1. Ta2 Zr1 [I4/mmm, #139], under uniaxial strain of +3% in the [001] direction: PBEsol mean atomic volume 19 Å³/atom